First-principles data

* Cu₄AlGa (Pmc2₁, #26), on the lattice of Au4AlGa: PBEsol density of states within about 0.4 eV of the Fermi energy 0.309 states/eV per atom
* Zr₄Pt₂NiPd (P1, #1), P1 order with 67% unlike pairs: r2SCAN+rVV10 density of states within about 0.4 eV of the Fermi energy 0.746 states/eV per atom
* Sc₂AsSb (P4/mmm, #123): AM05 density of states within about 0.4 eV of the Fermi energy 0.172 states/eV per atom
* NiTa₃Nb₂Ru₆ (P4mm, #99): PBEsol density of states within about 0.4 eV of the Fermi energy 1.012 states/eV per atom, Voigt–Reuss–Hill shear modulus 64.06 GPa, VRH-averaged elastic modulus E 177.2 GPa, elastic stiffness constant C11 329.2 GPa, elastic stiffness constant C12 233.7 GPa, elastic stiffness constant C13 229.0 GPa